Simulation summary

Q: What does SevenNet-0 (machine-learned potential) give for Ag5CuIn2 (Pmm2) (+3.6% shear strain between [100] and [001])?
A: The strain energy per atom is 0.730 meV/atom and the τ_shear is 0.363 GPa.

Task: estimate the PBE+U result for Rb3MnNi2F9 (P63/mmc).
Answer: lattice constant a 6.015 Å and c-axis lattice parameter 14.73 Å